Computed values

| formula | space group | system | functional | mean nearest-neighbour distance [angstrom] | slab thickness between the outermost nuclei [angstrom] | separation of the closest pair of atoms [angstrom] |
|---|---|---|---|---|---|---|
| RbAuSeS2 | C2/c, No. 15 | (001) slab, 13.7 Å film | DFT-r2SCAN | 2.468 | 13.07 | 2.234 |
| Sn2BiSbTe5 | Cm, No. 8 | (010) slab, 9.3 Å film | DFT-r2SCAN | 2.932 | 6.893 | 2.799 |
| CeScSi | I4/mmm, No. 139 | (001) slab, 7.8 Å film | DFT-PBEsol | 2.915 | 5.468 | 2.844 |
| Mg3Y3IrZn2 | P-62m | (10-10) surface, 12.3 Å film | DFT-r2SCAN | 2.799 | 11.04 | 2.698 |